Simulation summary

α-AlF3 (11-20), top Al atom (originally bonded to 5 F) carrying 1 I (the surface has 1 F fewer), 1.39 nm² cell / r2SCAN+rVV10 / Bader charge of the Al atom: 2.56 e / outward atomic displacement of Al: 0.00 Å / shortest bond distance from the Al atom to the surface: 1.77 Å / number of bonds still linking the Al atom to the surface: 4
a-HfO2 functionalized with OH at 6.7 groups/nm², Se atom (bonded to 2 H, and to Hf of the surface) of intact adsorbed H2Se, coverage 0.84 per nm² / HSE06 ΔSCF on r2SCAN+rVV10 geometries (remark: not checked against measurements; one small patch, and a learned potential made the glass) / ΔBE(Se 3d5/2) vs. gas-phase H2Se (reference Se bonded to 2 H): -1.40 eV
As-substituted Si3Ge (P-4m2, 1.04% of Si atoms replaced, dopant density 3.8×10²⁰ cm⁻³), ordered alloy, periodic array of neutral dopants, site beside 2 Si and 2 Ge, at the undoped r2SCAN lattice, site symmetry mm2, no spin-orbit coupling / r²SCAN (remark: not checked against measurements; another form is close in energy, and other methods may prefer it) / shift of the valence band maximum on doping, referenced to the host atomic cores: -0.025 eV / spectral weight P_Km(k) of the valence band edge state: 99 % / As character at the top of the valence band: 0.7 % / ΔE_C on doping (host-core aligned): -0.028 eV / unfolded weight at the conduction band edge E_c: 99 % / As-projected weight of the conduction-band edge: 1.1 %
InAlP2 (P-4m2) with Te on 3.12% of the P sites (6.8×10²⁰ cm⁻³), ordered alloy, periodic array of neutral dopants, at the undoped r2SCAN lattice, no spin-orbit coupling / TASK on r2SCAN geometries (remark: not checked against measurements) / E_c(0.21 of Γ→Z) − E_CBM in the undoped host: 0.108 eV / doping-induced change in the separation from the CB minimum of the conduction valley at 0.21 along Γ→Z: 0.027 eV / E_c(R) − E_CBM in the undoped host: 0.103 eV / change on doping of the conduction-band valley energy at R relative to E_C: 0.042 eV
indium phosphide, complex formed by a vacancy on the phosphorus sublattice and a hydrogen interstitial, charge +1, spin 1/2, about Cs symmetry, nucleus: P with 4 In at 2.55 to 2.60 Å, 2.6 Å from the atom with the most spin / HSE06 (remark: this charge is never the stable one) / atomic spin population (Voronoi partitioning): 0.047 electrons / s-orbital spin population in the atom's PAW sphere: 0.005 electrons / p-projected spin magnetization within the atom's PAW sphere: 0.019 electrons / atomic d spin population ρ_d (PAW sphere): 0.001 electrons
Hf(HN(CH3)2)(N(CH3)2)2Cp(NH) adsorbed on Hf/N-terminated HfN(100) / r2SCAN+rVV10//rev-vdW-DF2 (remark: the same calculation in rev-vdW-DF2 missed its lab check; some starts fell apart, so it may be short-lived) / formation energy ΔE_f with respect to solid hafnium and gaseous CH4, NH3 and H2: 5.44 eV
clean Rh(111), reaction OMe* → H2C=O* + H* (ligand's decomposition on a metal; following MeOH → OMe* + H), 0.99 nm² cell / rev-vdW-DF2//r2SCAN+rVV10 (remark: not checked against measurements; its electronic state is in doubt; r2SCAN+rVV10's magnetism here may be an artefact) / reaction energy ΔE: -0.10 eV
breakdown of Ni(C2H4)Cl already adsorbed on nickel (111) into NiCl* and C2H4* / harmonic transition-state theory on optB88-vdW//rev-vdW-DF2 (remark: the same calculation in rev-vdW-DF2 missed its lab check on barriers) / log10 of the rate constant of the forward reaction in s⁻¹ at 200 °C: 7.1 / log10 of the rate constant of the forward reaction in s⁻¹ at 300 °C: 7.9 / log10 of the rate constant of the forward reaction in s⁻¹ at 400 °C: 8.5 / log₁₀(k_−1/s⁻¹), reverse step, per site with θ = 1 for each reacting adsorbate, T = 300 °C: 11.3
regular O atom (as a self-trapping site) near the interface of amorphous Al2O3 on amorphous InGaZn4O7, 3.0 Å into the amorphous Al2O3 from interface 1, at a site bonded to 2 Al / HSE06 (remark: one site in one model; the glass itself may hold the carrier; this method missed its lab check) / vertical trap level E_T − E_V(a-InGaZn4O7) for charge +1 → 0: 1.70 eV / relaxation energy after the vertical transition from charge +1 to 0: 1.60 eV / configuration coordinate displacement ΔQ for the +1/0 transition: 3.3 amu^½ Å
Co(CO)4* → Co(CO)3* + CO* step on a mixed Al/Co-terminated CoAl(110) slab carrying 4.4 co-adsorbed CO per nm² beforehand, 0.91 nm² cell / harmonic transition-state theory on r2SCAN+rVV10//rev-vdW-DF2 (remark: the same calculation in rev-vdW-DF2 missed its lab check on clean surfaces' barriers; no saddle, as the path falls straight to the products; the slab's lower magnetic state isn't used; may be too fast, as any rise to the separated fragments isn't counted) / decadic logarithm of the reactive sticking coefficient at 300 °C in the absence of blocking by the layer: 0.0
rhombohedral BaTiO3 [R3m], K on Ti's site / r2SCAN with HSE06 band edges (remark: a charge may not be stable; the host's gap is unsure; the carriers probably lie mostly on the host's atoms) / transition level ε(+1/-1) measured from the VBM: 0.98 eV / transition level ε(+1/-1) measured down from the CBM: 2.98 eV
reorganized form of the bare monoclinic ZrO2 (001) facet after HF adsorption to a coverage of 0.9 nm⁻², 1.07 nm² cell / r2SCAN+rVV10 / total number of ruptured back bonds in the cell: 0
gas-phase ligand-exchange reaction HfH(CH3O)3 + AlH3 → HfH2(CH3O)2 + AlH2(CH3O) / PW6B95-D3(BJ)//ωB97X-D3(BJ) (remark: not checked against measurements; the saddle lies below the separated products) / enthalpy of activation at 298 K (singlet pathway, from separated reactants): -60.7 kJ/mol
Zr at the coincidence interface of Rh(111) with β-Si3N4(0001), most stable interstitial site, one solute atom per 1.56 nm², matched at 25:3 surface cells, rotated by 30°, Si3N4 strained by 2% and 2% / r²SCAN (remark: not checked against measurements; an idealized interface, with no sites tried inside the Si3N4) / energy of the segregated solute minus that of the solute on a substitutional site in bulk Rh: -1.14 eV
pristine (100) facet of TiN, one impact of a neutral 25 eV Ar atom, incident along the normal, aimed at a point 0.1 Å from the middle of the widest gap between the top atoms, on a line that passes 1.40 Å from N at the top and 1.58 Å from N at the top, slab at 0 K / PBEsol molecular dynamics (remark: not checked against measurements; one trajectory, not a mean) / kinetic energy of the reflected argon atom: 4.24 eV / percentage of initial kinetic energy retained by the reflected argon: 17.0 %
underdense amorphous InGaZnO4 of density 5.53 g/cm³, O atom (of a hydroxyl; neighbours In at 2.13 Å (which has 6 O), In at 2.13 Å (5 O); H at 0.972 Å; 0.97 Å from the defect) at interstitial H (charge +1; as a hydroxyl; nearest metals In at 2.6 Å, In at 2.7 Å, Zn at 2.8 Å, Zn at 3.0 Å and In at 3.1 Å), 1 eV broadening, energy scale calibrated to ZnO's measured peak / r2SCAN with a full core hole (remark: such values missed their lab check; a learned potential made the glass) / X-ray absorption onset E_onset at the O K edge (0.25 Mb criterion): 533.65 eV / E_centroid (O K-edge XAS, 528–548 eV): 539.05 eV / energy of the 1st of 2 peaks in the oxygen K-edge X-ray absorption spectrum: 535.4 eV / energy position of oxygen K-edge XANES peak 2 of 2: 538.6 eV